First-principles data

trigonal As2SbTe3 [P3m1, no. 156], tellurium-site bromine (site 6 of 6), 1 of 18 replaced by GGA-PBE → cell length a 4.183 Å, c 23.41 Å, mean dopant-site bond length (CN = 6) 3.194 Å, relative variation of the volume per atom 0.911 %
cubic Ce7La [Fm-3m, no. 225] by GGA-PBEsol → crystallographic density Dx 9.443 g/cm³, average nearest-neighbor distance 3.265 Å, cell length a 9.235 Å, average distance d_avg from Ce to the 12 nearest atoms 3.265 Å, average distance d_avg from La to the 12 nearest atoms 3.265 Å
(100)-oriented monoclinic CaBa2B2O6 surface [C2/m, no. 12], 8.4 Å slab by MACE-MPA-0 (machine-learned potential) → surface energy σ 0.89 J m⁻²
PtCrSe4, sheet by r²SCAN (remark: doubtful: it includes the strain energy of another functional's geometry) → alloy formation energy referenced to the corresponding CrSe2 and PtSe2 sheets 32.21 meV atom⁻¹
(11-20)-oriented trigonal MoCrCN surface [P3m1, no. 156], 5.6 Å slab by GGA-PBE (remark: doubtful) → surface energy σ 2.25 J m⁻²
orthorhombic CrOCl [Pmmn, no. 59], sheet, 2L by LDA+U → calculated E_gap 1.38 eV [expt.: bulk CrOCl (Pmmn): band gap = 3.2 eV]
YCoGa5 [P4/mmm] by GGA-PBEsol → near-Fermi-level density of states (DOS, window half-width ≈ 0.4 eV) 0.340 states/eV per atom
(001)-oriented monoclinic BiRbO2 surface [C2/c, no. 15], 10.1 Å slab by r²SCAN+D3(BJ) → ionization potential (IP) 4.48 eV